Simulation summary

compound; space group; case; functional; remark; mean electron mass [electron masses]
orthorhombic Y3TaO7; Cmcm, no. 63; -; r2SCAN; doubtful: the result may have an error that comes from the set-up or the analysis; 1.46
triclinic C5H4N2O3Te2; P-1, no. 2; -; HSE06+D3; doubtful; 3.27
rhombohedral ScSbGa2O6; R3, no. 146; using the ScSbIn2O6 cell parameters; PBEsol; -; 0.93
trigonal PbZnS2O8; P-3, no. 147; using the BaZnS2O8 cell parameters; HSE06; -; 0.86